{"formula": "clean α-Al2O3(0001) slab", "case": "surface Al atom (bonded to 3 O, and to Cl of the adsorbate; 0.7 Å above the adsorbate-free surface's top heavy atom) beside intact adsorbed MoOCl4, coverage 0.73 × 10¹⁴ cm⁻²", "xc": "HSE06 ΔSCF on r2SCAN+rVV10 geometries", "remark": "its lab check passed, but had no case like this; partly dissociated, with a bond stretched by over 18%; its calibration, in a metal, may not carry over; a bond of the surface opens", "EB(Al 2p3/2) (adsorbate-free surface E_vac = 0, calibrated to one experimental line) [eV]": 79.27}